First-principles data

* Si(100)-(2×1) slab with one H per dimer atom, after 2.5 HCl molecules per nm² are adsorbed, 1.18 nm² cell: r2SCAN+rVV10 (remark: a rebuilt layer, which a real surface needn't reach; from a provisional projection) arithmetic mean of the Cl-Si ICOHP over added Cl atoms bonded to 1 Si -7.04 eV, average Cl–Si ICOBI of added Cl atoms coordinated to 1 Si 0.89
* 4H-SiC(0001) surface with one OH on every topmost Si atom, after substitution of Cl for 3.1 OH per nm², 0.98 nm² cell: r2SCAN+rVV10 (remark: from a provisional projection; on the hexagonally stacked one of this polytype's two terraces; the starting surface has a lower form) arithmetic mean of the Cl-Si ICOHP over added Cl atoms bonded to 1 Si -7.24 eV, average Cl–Si ICOBI of added Cl atoms coordinated to 1 Si 0.85